| compound | symmetry | case | functional | calculated band gap [eV] |
|---|---|---|---|---|
| Sc₄AuNi₂Zn | R3̄m, #166 | - | r²SCAN-L | 0.00 |
| GaNi₆Si | P4/mmm, #123 | - | MS0 | 0.00 |
| Al₇N₃Sb₂As₂ | P1, #1 | in the Ga₇N₃Sb₂As₂ lattice | LDA | 0.66 |
| TlAlPAs | I4₁md, #109 | in the InAlPAs lattice | r2SCAN | 0.00 |
| Ba₄Mg₄AsP₃O₂ | Amm2, #38 | under biaxial strain of -4.5% in the (010) plane | HSE06 | 0.62 |
| La₂Pd₄Ga₃Si | P4̄m2, #115 | - | optB86b-vdW | 0.00 |
| MnFe₃Co₃Pt | Pmm2, #25 | under biaxial strain of +2.4% in the (010) plane | r2SCAN | 0.00 |
| RbRuS₂ | C2/c, #15 | at 6 GPa | r2SCAN | 0.00 |